First-principles data

| compound | space group | case | functional | remark | result |
|---|---|---|---|---|---|
| zinc-blende indium phosphide | - | pair made of H at an interstitial site and Si at the In position, charge 0, C3v symmetry, local vibrational mode: the highest of 7, mainly a stretch of Si-H | DFT (r2SCAN) | - | share of the mode's kinetic energy (on the defect's H) 0.97; share of the mode's kinetic energy (on the defect's Si) 0.03; angle of the motion from a ⟨111⟩ direction (for the defect's H) 0 degrees |
| single Mn_Ru defect on a site 0.8 Å under the stepped (101̄5) surface of Ru | - | - | rev-vdW-DF2 | this method missed its lab check on pure metals; its moment differs between functionals, so its structure may too | substitution energy (Mn taken from a free Mn atom, Ru returned to solid Ru) -4.15 eV; segregation energy (from the like site 3.9 Å deep, negative if this site is favored) -0.25 eV |
| bare monoclinic HfO2(-111) | - | O atom (bonded to C, and to Hf of the surface; O-C 1.17 Å, O-surface Hf 2.41 Å; one of 2 alike) of intact adsorbed W(CO)6, coverage 0.76 per nm² | r²SCAN on r²SCAN+rVV10 geometries | - | Bader charge of O (ground state) -1.23 e; Bader charge of O (with the core hole, counting its charge) -0.76 e; adsorbate's gain of Bader electrons with the core hole (which overstates the charge transfer) 0.15; range of the initial-state O 1s shifts over the like atoms (highest less lowest) 0.07 eV |
| Si₄O₅N₂ layer on the (001) surface of silicon | - | N atom (bonded to 3 Si at 1.74 to 1.75 Å; 2.8 Å from the defect's centre; 1.4 Å into the amorphous Si4O5N2 from the interface) at a Si dangling bond (backed by three Si, a centre of the Pb family) with N in place of the Si (charge 0; 0.8 Å into the Si from the interface) in a stack | PBEsol ΔSCF on HSE06 geometries | atoms' shifts narrowly missed their lab check; one small model of the interface | core-level N 1s binding-energy shift (relative to the same atom without the defect) 0.22 eV; initial-state part of the N 1s shift (relative to the same atom without the defect) 0.19 eV; final-state (screening) part of the N 1s shift (relative to the same atom without the defect) 0.03 eV |
| Sn substituting for W at the (114)[1-10] symmetric tilt grain boundary in C11b WSi2 | - | substituting on the most compressed W site, one solute atom per 0.82 nm² | DFT (r2SCAN) | not checked against measurements | segregation energy from a substitutional site in bulk WSi2 (negative if bound) -0.66 eV |
| a shorted capacitor of polar (Pca21) HfO2 (001) between W(110) electrodes | - | 8 cation planes thick, bcc W strained to fit the film, abrupt single-domain model, polarization counted from cubic fluorite, with 1/2 O added for each outermost cation at its top interface, polarized toward the top interface, at the interface that the polarization points toward | r²SCAN+rVV10 | not checked against measurements | areal density of contacts from the film's O to the electrode's W 17.8 per nm²; shortest length of contacts from the film's O to the electrode's W 2.06 Å; mean length of contacts from the film's O to the electrode's W 2.15 Å; areal density of contacts from the film's Hf to the electrode's W 29.3 per nm²; shortest length of contacts from the film's Hf to the electrode's W 2.88 Å; mean length of contacts from the film's Hf to the electrode's W 3.34 Å |
| 3C-silicon carbide | #216 | Fe at the Si position, 3C polytype, charge 0, spin 2, about C3v symmetry, nucleus: Si with 4 C at 1.88 to 1.90 Å, 3.09 Å from the atom with the most spin, mean of 3 alike | r²SCAN on HSE06 geometries | may be spin-contaminated | net spin on the atom (in its Voronoi cell) 0.017 electrons |
| (2×1)-reconstructed Si(100) surface with each dimer atom capped by a single H | - | band of the torsion of CH3 bonded to C (mixed with the skeletal bend at N bonded to two C and Hf; 2 modes per cell) at the reacting site after the step Si-H* + Hf(NEt2)4 → Si-Hf(NEt2)3* + HNEt2, in-plane cell area of 1.2 nm² | r²SCAN+rVV10 | the product may have lower forms; less sure, as it couples to atoms that were held | harmonic wavenumber (intensity-weighted mean) 314 cm-1; harmonic wavenumber with D in place of H 266 cm-1 |
| regular Si–Si bond with an extra F near the interface of SiO₂ on Si₀.₅Ge₀.₅(001) at its own relaxed lattice constant | - | 0.7 angstroms inside the Si₀.₅Ge₀.₅ from interface 2 | TASK | one site in one model; the passivant doesn't stay bonded at the defect; the same calculation in HSE06 missed its lab check | transition level above valence band of Si0.5Ge0.5 (+1/-1) 0.18 eV |
| elementary step SiH₃Cl* → SiH₂Cl* + H* on the Si termination of Mo₃Si(110) at 5.9 nm⁻² I precoverage | - | in-plane cell area 1.35 nm² | harmonic transition-state theory on r²SCAN+rVV10//rev-vdW-DF2 | the same calculation in rev-vdW-DF2 missed its lab check on clean surfaces' barriers; the layer rearranges into a higher form than its reference, and a lower one may exist; getting through the layer probably has a higher barrier | log10 of the forward rate constant in s⁻¹ (200 °C) 4.0; log10 of the forward rate constant in s⁻¹ (300 °C) 5.2; log10 of the forward rate constant in s⁻¹ (400 °C) 6.0; log10 of the backward rate constant in s⁻¹ (300 °C, per site at unit coverages) 12.7; log10 of the reaction probability per collision from the gas (300 °C, if the layer doesn't block it) -7.7 |
| amorphous multicomponent oxide with In, Ga and Zn cations in a mole ratio of 1:1:2 | - | O atom (of a hydroxyl; neighbours Zn at 2.08 Å (which has 5 O), In at 2.10 Å (5 O), Zn at 2.22 Å (4 O); H at 1.016 Å; 1.02 Å from the defect) at interstitial H (charge -1; as a hydroxyl; nearest metals Zn at 2.2 Å, In at 2.4 Å, Zn at 2.4 Å, Zn at 2.7 Å and Zn at 3.0 Å) | LAK ΔSCF on r²SCAN geometries | a learned potential made the glass; it may ionize in a larger cell; metals trap two of the electrons, and in HSE06 such forms are almost never as stable as charge +1; without the cell's charged background, about 0.2 eV higher per unit of positive charge | core-level O 1s binding-energy shift (relative to its element's mean in the defect-free film) 0.24 eV |
| a single Bi adatom on Mo(100) | - | - | DFT (PBEsol) | the same calculation in r2SCAN+rVV10 missed its lab check on barriers | hopping diffusion barrier in the easiest direction 1.039 eV |
| amorphous In-Zn-O with In:Zn = 1:2 | - | Zn atom (bonded to 4 O; 2.90 Å from the defect) at an O vacancy (charge +2; the missing O was bonded to 1 In and 3 Zn; nearest metals Zn at 1.9 Å, Zn at 2.3 Å, In at 2.3 Å, Zn at 2.6 Å and Zn at 2.9 Å) | DFT (r2SCAN) | such values missed their lab check; a learned potential made the glass | quadrupole coupling C_Q of ⁶⁷Zn 12.4 MHz; field-gradient asymmetry η 0.37 |
| amorphous In-Ga-Zn oxide (In:Ga:Zn = 3:1:1) | - | metal with a share of the trapped electrons at interstitial H (charge -1; with two electrons trapped on metals) | HSE06 ΔSCF on r²SCAN geometries | not checked against measurements; a learned potential made the glass; without the cell's charged background, about 0.2 eV higher per unit of positive charge; most sites may ionize in a larger cell; some sites aren't minima in HSE06; most sites include a lasting rearrangement of the glass; most sites are probably less stable than at charge +1 | core-level In 3d binding-energy shift (relative to its element's mean in the defect-free film, mean over 38 sites where that is In) -0.42 eV; core-level In 3d binding-energy shift (relative to its element's mean in the defect-free film, lowest of 38 sites where that is In) -1.24 eV; core-level In 3d binding-energy shift (relative to its element's mean in the defect-free film, highest of 38 sites where that is In) 0.10 eV; core-level In 3d binding-energy shift (relative to its element's mean in the defect-free film, mean over the 13 sites where it's bonded to 3 O) -0.37 eV; core-level In 3d binding-energy shift (relative to its element's mean in the defect-free film, mean over the 16 sites where it's bonded to 4 O) -0.51 eV; core-level In 3d binding-energy shift (relative to its element's mean in the defect-free film, mean over the 9 sites where it's bonded to 5 O) -0.36 eV |
| GaP (F-43m) with Si on 3.12% of the P sites (7.7×10²⁰ cm⁻³) | - | periodic array of neutral dopants, at the undoped r2SCAN lattice, no spin-orbit coupling | LAK on r²SCAN geometries | not checked against measurements | shift of the valence band edge on doping (aligned at the host's cores) 0.175 eV; spectral weight kept by the valence band edge 88 %; share of the valence band edge on Si 6.3 %; shift of the conduction band edge on doping (aligned at the host's cores) 0.044 eV; spectral weight kept by the conduction band edge 99 %; share of the conduction band edge on Si 0.6 % |
| elementary step SiHCl₃* → SiCl₃* + H* on NbSi₂(101̄2) (Si termination) with CH₃ pre-adsorbed at 7.8 per nm² | - | in-plane cell area 1.53 nm² | RPBE//rev-vdW-DF2 | the surface itself rearranges; the layer rearranges into a higher form than its reference, and a lower one may exist; may include a further rebuilding of the surface; the saddle is mainly another motion than the bond's breaking; the clean surface's value is doubtful | energy of the transition state less that on the clean surface, both relative to the gas 1.51 eV |